First-principles data

- tetragonal Li2O (1 1 0) surface in P42/mnm, slab thickness = 9.1 Å: GGA-PBEsol CBM depth below vacuum 1.12 eV
- tetragonal In3S4 in I41/amd, point defect Bi_In (4-fold site), 1 out of 12: DFT-LDA near-Fermi-level density of states (DOS, window half-width ≈ 0.4 eV) 0.295 states/eV per atom
- alpha-MoB2 in P6/mmm, point defect Br_B, 1 out of 16: WC near-Fermi-level density of states (DOS, window half-width ≈ 0.4 eV) 0.418 states/eV per atom
- trigonal SrPb2Te3 (11-20) surface in P-3m1, slab thickness = 6.9 Å: HSE average nearest-neighbor distance 3.109 Å, separation of the film's two opposite outermost atomic planes 4.633 Å, minimum distance between any two atoms 3.033 Å